DFT results

According to HSE06 hybrid DFT, a (112̄0) slab of MgCN₂ (about 8 Å thick) has an ionisation energy of 6.04 eV.
According to DFT-LDA, the (0001) facet of RbMo₃Se₃ (P6₃/m) (4.5 Å film) has an ionisation energy of 4.59 eV.
At the r2SCAN meta-GGA level, the (11-20) surface of CaZnGe (P63/mmc) (8.5 Å film) shows an ionisation energy of 3.67 eV.
According to WC, the (1 1 0) facet of ZnO (I4/m) (5.8 Å film) has an ionisation energy of 5.79 eV. In the lab, ZnO (P63mc) shows an ionisation energy of 7.7 eV (hole-blocking layer, quoted as HOMO level).